Computed values

SiO₂ on Si(110), model 2, Si dangling bond (backed by three Si, a centre of the Pb family) near the interface, 1.2 Å into Si from interface 1, EF = E_VBM(Si), H₂ molecule reference by HSE06 (remark: one site in one model; not checked against measurements) -> formation energy starting from the H-saturated site, charge state q = +1 1.00 eV, formation energy starting from the H-saturated site, charge state q = 0 1.09 eV, formation energy starting from the H-saturated site, charge state q = -1 2.08 eV